Simulation summary

Compound, Space group, System, Theory, Remark, Result
Na3Ca3AlSb4, "P63mc, hexagonal", -, hybrid DFT (HSE06), -, calculated band gap 1.00 eV
NdCoAsH, "P4/nmm, tetragonal", -, DFT (r2SCAN), 4f moments left out; the magnetic order is undecided, "maximum atomic magnetic moment μ_max 0.93 Bohr magnetons; magnetisation μ_0M 0.17 T; modulus of the electron spin polarization P(E_F) 9 %; lowest energy among non-FM spin configurations, referenced to FM 2 meV per magnetic atom"
Ti4TaN4, "I4/m, tetragonal", -, DFT (PBEsol), -, G-modulus 160 GPa; modulus of elasticity 402 GPa
zinc-blende CdS, -, "neutral V_Cd defect, cadmium-rich environment", r2SCAN+rVV10, -, formation enthalpy 4.39 eV
KSrNb2O6, "P4/mmm, tetragonal", -, DFT (r2SCAN), -, formation energy -2.98 eV per atom
SrPbS2, "R-3m, rhombohedral", -, DFT (r2SCAN), -, energy cost of the most favourable interchange of two atoms of different species -0.18 eV
ZrGeO4, "I41/a, tetragonal", -, "r2SCAN, quasi-harmonic to first order", -, direction-averaged linear expansion coefficient α_L(300 K) computed with the r2SCAN functional 4.8 ppm/°C; r2SCAN average linear TEC in the range 300–1000 K 6.2 ppm/°C; r2SCAN Grüneisen parameter γ at 300 K 1.13; r2SCAN thermal pressure coefficient at 300 K 3.18 MPa/K
BaPt2S3, "P41212, tetragonal", (103)-oriented surface, DFT (r2SCAN), -, γ_surf 0.85 J/m^2